Computed values

N on O's site in amorphous In-Ga oxide (In:Ga = 3:1), mean over sites by HSE06 (relaxed in HSE06) (remark: a learned potential made the glass; not checked against measurements, and a related check on crystals missed; the sites that gave a value needn't be typical) => energy of the oxygen vacancy filling reaction with half a molecule of N$_2$ (defect charge 0 unfilled and -1 filled, Fermi level at the conduction band minimum, negative if favoured) 0.45 eV
substitutional nitrogen impurity (N_O) in amorphous In-Ga-Zn-O of composition In:Ga:Zn = 10:1:1, at an O site originally bonded to In at 2.15 Å, In at 2.15 Å, In at 2.21 Å, In at 2.21 Å by DD-PBE0 (remark: a learned potential made the glass; not checked against measurements, and a related check on crystals missed; one site in one model) => energy of the oxygen vacancy filling reaction with half a molecule of N$_2$ (defect charge 0 unfilled and -1 filled, Fermi level at the conduction band minimum, negative if favoured) -0.13 eV, energy of the oxygen vacancy filling reaction with half a molecule of N$_2$ (defect charge +2 unfilled and -1 filled, Fermi level at the conduction band minimum, negative if favoured) -1.03 eV
substitutional chlorine impurity (Cl_O) in amorphous In-Ga-Zn-O of composition In:Ga:Zn = 1:1:4, at an O site originally bonded to Ga at 1.84 Å, Zn at 1.99 Å, In at 2.18 Å, Zn at 2.25 Å by HSE06 (relaxed in HSE06) (remark: a learned potential made the glass; not checked against measurements; one site in one model) => energy of the oxygen vacancy filling reaction with half a molecule of Cl$_2$ (defect charge 0 unfilled and +1 filled, Fermi level at the conduction band minimum, negative if favoured) -1.76 eV, energy of the oxygen vacancy filling reaction with half a molecule of Cl$_2$ (defect charge +2 unfilled and +1 filled, Fermi level at the conduction band minimum, negative if favoured) -2.20 eV
substitutional nitrogen impurity (N_O) in amorphous In-Ga-Zn-O of composition In:Ga:Zn = 2:1:2, at an O site originally bonded to Ga at 1.82 Å, Ga at 1.85 Å, Zn at 1.98 Å by DFT-HSE06 (remark: a learned potential made the glass; not checked against measurements, and a related check on crystals missed; one site in one model) => energy of the oxygen vacancy filling reaction with half a molecule of N$_2$ (defect charge 0 unfilled and -1 filled, Fermi level at the conduction band minimum, negative if favoured) 0.22 eV, energy of the oxygen vacancy filling reaction with half a molecule of N$_2$ (defect charge +2 unfilled and -1 filled, Fermi level at the conduction band minimum, negative if favoured) 0.76 eV
Cl on O's site in amorphous In-Ga oxide (In:Ga = 2:1), at an O site originally bonded to Ga at 1.85 Å, In at 2.17 Å, In at 2.18 Å, Ga at 2.23 Å by DFT-HSE06 (remark: a learned potential made the glass; not checked against measurements; one site in one model) => energy of the oxygen vacancy filling reaction with half a molecule of Cl$_2$ (defect charge 0 unfilled and +1 filled, Fermi level at the conduction band minimum, negative if favoured) -1.77 eV, energy of the oxygen vacancy filling reaction with half a molecule of Cl$_2$ (defect charge +2 unfilled and +1 filled, Fermi level at the conduction band minimum, negative if favoured) -1.09 eV
N on O's site in amorphous Ga2O3, at an O site originally bonded to Ga at 1.79 Å, Ga at 1.86 Å, Ga at 1.98 Å by HSE06 (relaxed in HSE06) (remark: a learned potential made the glass; not checked against measurements, and a related check on crystals missed; one site in one model) => energy of the oxygen vacancy filling reaction with half a molecule of N$_2$ (defect charge 0 unfilled and -1 filled, Fermi level at the conduction band minimum, negative if favoured) -0.21 eV, energy of the oxygen vacancy filling reaction with half a molecule of N$_2$ (defect charge +2 unfilled and -1 filled, Fermi level at the conduction band minimum, negative if favoured) -3.02 eV
Cl on O's site in amorphous In-Ga-Zn oxide (In:Ga:Zn = 1:2:1), at an O site originally bonded to Zn at 1.93 Å, Zn at 1.94 Å, Zn at 2.01 Å, Ga at 2.02 Å by DD-PBE0 (remark: a learned potential made the glass; not checked against measurements; one site in one model) => energy of the oxygen vacancy filling reaction with half a molecule of Cl$_2$ (defect charge 0 unfilled and +1 filled, Fermi level at the conduction band minimum, negative if favoured) -2.31 eV, energy of the oxygen vacancy filling reaction with half a molecule of Cl$_2$ (defect charge +2 unfilled and +1 filled, Fermi level at the conduction band minimum, negative if favoured) -2.90 eV
N on O's site in amorphous In-Zn oxide (In:Zn = 1:3), at an O site originally bonded to Zn at 2.02 Å, In at 2.11 Å, In at 2.11 Å, In at 2.45 Å by DFT-r2SCAN (remark: a learned potential made the glass; not checked against measurements, and a related check on crystals missed; one site in one model) => energy of the oxygen vacancy filling reaction with half a molecule of N$_2$ (defect charge 0 unfilled and -1 filled, Fermi level at the conduction band minimum, negative if favoured) 0.94 eV, energy of the oxygen vacancy filling reaction with half a molecule of N$_2$ (defect charge +2 unfilled and -1 filled, Fermi level at the conduction band minimum, negative if favoured) 2.21 eV
substitutional nitrogen impurity (N_O) in amorphous In-Ga-Zn-O of composition In:Ga:Zn = 2:1:1, at an O site originally bonded to Ga at 1.86 Å, Ga at 1.90 Å, In at 2.05 Å by HISS (remark: a learned potential made the glass; not checked against measurements, and a related check on crystals missed; one site in one model) => energy of the oxygen vacancy filling reaction with half a molecule of N$_2$ (defect charge 0 unfilled and -1 filled, Fermi level at the conduction band minimum, negative if favoured) 0.13 eV, energy of the oxygen vacancy filling reaction with half a molecule of N$_2$ (defect charge +2 unfilled and -1 filled, Fermi level at the conduction band minimum, negative if favoured) -0.61 eV
substitutional nitrogen impurity (N_O) in amorphous In-Ga-Zn-O of composition In:Ga:Zn = 4:1:1, at an O site originally bonded to In at 2.08 Å, In at 2.12 Å, In at 2.13 Å by DD-PBE0 (remark: a learned potential made the glass; not checked against measurements, and a related check on crystals missed; one site in one model) => energy of the oxygen vacancy filling reaction with half a molecule of N$_2$ (defect charge 0 unfilled and -1 filled, Fermi level at the conduction band minimum, negative if favoured) 1.46 eV, energy of the oxygen vacancy filling reaction with half a molecule of N$_2$ (defect charge +2 unfilled and -1 filled, Fermi level at the conduction band minimum, negative if favoured) 1.22 eV
F on O's site in amorphous In-Zn oxide (In:Zn = 2:1), at an O site originally bonded to Zn at 2.09 Å, In at 2.15 Å, In at 2.17 Å, In at 2.21 Å by DFT-r2SCAN (remark: a learned potential made the glass; not checked against measurements; one site in one model) => energy of the oxygen vacancy filling reaction with half a molecule of F$_2$ (defect charge +2 unfilled and +1 filled, Fermi level at the conduction band minimum, negative if favoured) -4.37 eV
substitutional nitrogen impurity (N_O) in amorphous In-Ga-Zn-O of composition In:Ga:Zn = 1:3:2, at an O site originally bonded to Ga at 1.84 Å, Zn at 1.98 Å, Ga at 2.01 Å, Zn at 2.16 Å by DFT-r2SCAN (remark: a learned potential made the glass; not checked against measurements, and a related check on crystals missed; one site in one model) => energy of the oxygen vacancy filling reaction with half a molecule of N$_2$ (defect charge 0 unfilled and -1 filled, Fermi level at the conduction band minimum, negative if favoured) -0.42 eV, energy of the oxygen vacancy filling reaction with half a molecule of N$_2$ (defect charge +2 unfilled and -1 filled, Fermi level at the conduction band minimum, negative if favoured) -0.16 eV